DFT results

## the reaction CH3C(CH)CC(CH2)CH3* → CH3C(CH)CC(CH)CH3* + H* on Ru(10-11)
r²SCAN+rVV10//rev-vdW-DF2 results
remark: the same calculation in rev-vdW-DF2 missed its lab check
forward barrier Ea,fwd, referenced to the adsorbed reactant: 0.47 eV

## Mo(CO)(NO)* → Mo(NO)* + CO* on Mo(111)
rev-vdW-DF2 results
remark: this method missed its lab check
forward barrier Ea,fwd, referenced to the adsorbed reactant: 0.57 eV